In$_{7}$GaP$_{3}$As$_{5}$ (P1), neutral As antisite on the In site (site 6 of 7), 32-atom cell, from the pure elements by SevenNet-0+D3(BJ) (machine-learned potential) => formation energy 0.97 eV
Ba$_{2}$Au$_{6}$Ge$_{3}$ (P$\bar{6}$2m) by r2SCAN+SOC (remark: doubtful: it includes the strain energy of another functional's geometry) => formation enthalpy -0.48 eV per atom
ScBiO$_{3}$ (001) surface (Pnma), 11.1 Å film by HSE06 => calculated energy band gap 3.24 eV
ZrP$_{2}$O$_{6}$F$_{2}$, neutral P vacancy defect in a sheet, 33-atom cell, from the pure elements by r2SCAN+D3(BJ)-ATM => formation energy 13.32 eV
Y$_{2}$Co$_{3}$AlGe$_{4}$ (P$\bar{4}$m2), neutral Ge antisite on the Co site (5-fold site), 30-atom cell by PBEsol => average outward movement of the atoms coordinating the defect site 0.155 Å, largest displacement magnitude among host-lattice atoms 0.565 Å
Ti$_{3}$AuH$_{3}$ (Pm$\bar{3}$n), Ga substitutional on Au, 1 in 4 by PBEsol+SOC => ΔE$_{sub}$ 0.27 eV
TiAu$_{3}$Zn$_{2}$ (P4/mmm), Cu substitutional on Zn, 1 in 8 by HSE06 => DOS near E$_{F}$ (about ±0.4 eV) 0.337 states/eV per atom, spin polarization near the Fermi level 9.62 %, net spin magnetisation per cell 4.609 μ_B, largest on-site spin moment 0.948 μ_B
CaFeNiSi$_{2}$ (100) surface (I$\bar{4}$m2), 11.6 Å film by LDA (remark: doubtful: it includes the strain energy of another functional's geometry) => E$_{surf}$ 2.10 J/m2
Ti$_{5}$In$_{2}$ (C2/m), neutral H interstitial, 28-atom cell by HSE06 => DOS near E$_{F}$ (about ±0.4 eV) 0.629 states/eV per atom
In$_{3}$P$_{2}$As (010) surface (Cc), 12.6 Å film by LDA => VBM depth below vacuum 5.16 eV
VRh$_{2}$Ga (110) surface (P4/mmm), 7.9 Å film by LDA (remark: doubtful: it includes the strain energy of another functional's geometry) => E$_{surf}$ 2.34 J/m2
SrPb$_{2}$F$_{6}$ (001) surface (Immm), 12.4 Å film by r2SCAN+rVV10+SOC => E$_{surf}$ 0.42 J/m2
Cd$_{2}$HgSe$_{2}$Te (11$\bar{2}$0) surface (P3m1), 4.4 Å film by HSE06 => calculated direct band gap 2.488 eV
VCo$_{3}$ (0001) surface (R$\bar{3}$m), 13.9 Å film by PBEsol (remark: doubtful) => DOS near E$_{F}$ (about ±0.2 eV) 1.004 states/eV per atom, spin polarization near the Fermi level -22.79 %, largest on-site spin moment 1.183 μ_B
Al$_{3}$AsSb$_{2}$ (P6$_{3}$mc), neutral native Sb interstitial, 48-atom cell by HSE06 => calculated E$_{gap}$ (HOMO-LUMO) 0.000 eV
lanthanum titanium trioxide (100) surface (C2/m), 13.1 Å film by HISS+SOC (remark: doubtful) => electron affinity χ 1.34 eV
MgCd$_{2}$S$_{2}$Te (11$\bar{2}$0) surface (P3m1), 4.2 Å film by r2SCAN+D4+SOC (remark: doubtful: it includes the strain energy of another functional's geometry) => E$_{surf}$ 0.38 J/m2
double perovskite Ba$_{2}$MgMoO$_{6}$ by r2SCAN => polycrystalline shear modulus in the Voigt-Reuss-Hill approximation 82.68 GPa, Hill-averaged Young's modulus 206.2 GPa, second-order elastic constant C$_{11}$ 220.0 GPa, second-order elastic constant C$_{12}$ 93.50 GPa, second-order elastic constant C$_{44}$ 98.93 GPa, ν$_{VRH}$ 0.247
Pd2AgSn (Fm-3m), (110) surface, 6.8 Å film by HSE06 => calculated energy band gap 0.00 eV
PdGa$_{3}$ (100) surface (Cmcm), 6.8 Å film by r2SCAN => average nearest-neighbor distance 2.488 Å, slab thickness between the outermost nuclei 5.107 Å, minimum interatomic distance 2.453 Å
MoVTe$_{4}$ (P$\bar{3}$m1), neutral Te vacancy defect (site 2 of 4), 36-atom cell, from the pure elements by r2SCAN+rVV10 => formation energy 0.42 eV
Ga3AlSe2S2 (Cm) by rev-vdW-DF2 (remark: doubtful) => effective mass of electrons 0.51 m₀
CuAg$_{3}$Zn$_{2}$Si$_{2}$S$_{8}$ (C2) by PBEsol => hole effective mass (harmonic mean over directions) 0.690 m₀, polycrystalline shear modulus in the Voigt-Reuss-Hill approximation 24.82 GPa, Hill-averaged Young's modulus 67.28 GPa, maximum phonon frequency at Γ (simulation cell) 508.7 cm^-1, energy relative to the composition-weighted average of Cu$_{2}$ZnSiS$_{4}$ and Ag$_{2}$ZnSiS$_{4}$ in their I$\bar{4}$ forms 3.983 meV atom⁻¹, ν$_{VRH}$ 0.355
BaTiO3 (C2221), Cs substituting for Ba (site 1 of 2), 1 in 6 by PBEsol => ΔE$_{sub}$ 5.25 eV
Mg$_{3}$ZnGe$_{2}$O$_{8}$ (R$\bar{3}$m), In substitutional on Ge, 1 in 4 by r2SCAN => cell parameter a 5.923 Å, cell parameter along the c axis 14.48 Å, mean dopant–neighbour distance over the 4 closest atoms 2.028 Å, change in cell volume per atom 3.739 %
Sr$_{3}$Zn$_{3}$Ga (P$\bar{1}$), Cu substitutional on Zn (next to 2 Zn), 1 in 12 by HSE06 => DOS near E$_{F}$ (about ±0.4 eV) 0.541 states/eV per atom
V7Pt (I4/mmm) by HSE06 (remark: doubtful: it includes the strain energy of another functional's geometry) => formation enthalpy -0.30 eV per atom
Hf2S (P63/mmc), F substituting for S, 1 in 8 by OFR2 => DOS near E$_{F}$ (about ±0.4 eV) 0.554 states/eV per atom
Ge$_{5}$Si$_{2}$C$_{9}$ (Pm), neutral native Ge interstitial, 32-atom cell by HSE06 => DOS near E$_{F}$ (about ±0.4 eV) 0.092 states/eV per atom
AuAg (110) surface (Pmma), 12.2 Å film by r2SCAN => workfunction 4.62 eV
NbV5W4 (P4/mmm), (101) surface, 12.0 Å film by BLYP => workfunction 3.09 eV
argyrodite Li$_{6}$PO$_{5}$Cl, neutral native Cl interstitial, 52-atom cell, from the pure elements by SevenNet-0 (machine-learned potential) => formation energy 3.93 eV